First-principles data

Calculations on the Ti_Hf-Va_O complex in monoclinic HfO2 [P21/c] (charge +1, spin 1/2, on the O site with 3 Hf at a mean 2.08 Å, about C1 symmetry, nucleus: Hf with 7 O at 2.04 to 2.24 Å, 3.43 Å from the atom with the most spin) with r2SCAN on HSE06 geometries (remark: hardly checked against measurements for such a metal; the isotropic part lacks core polarization) yield an isotropic ¹⁷⁷Hf hyperfine coupling a of 6.16 MHz and an axial ¹⁷⁷Hf hyperfine coupling b (A∥ = a + 2b) of 0.21 MHz.